Simulation summary

Q: What does r²SCAN give for Cu2Ag2SnSb (space group #99)?
A: The mean atomic volume is 18.2 Å³ per atom.

Task: estimate the PBEsol+SOC result for CsRbSe (space group #131).
Answer: calculated energy band gap 1.60 eV

Task: estimate the HSE06 result for MgScCuSn (space group #216).
Answer: K0 70 GPa

Task: estimate the PET-OMAD-S (machine-learned potential) result for Sc2TiB6 (space group #191).
Answer: E_form -0.97 eV/atom

Q: What does PBEsol give for Rb2HgSe (space group #225) (keeping the Cs2HgSe lattice)?
A: The calculated smallest direct gap is 1.848 eV.

Q: What does PBEsol give for TaZrSi4 (space group #8)?
A: The lowest zone-center optical phonon frequency (negative if imaginary) is 54.22 cm⁻¹.

Task: estimate the HSE06 result for AgAcPH (space group #129).
Answer: calculated energy band gap 0.51 eV

Q: What does r²SCAN give for SrSnF6 (space group #225)?
A: The me* is 0.72 m_e.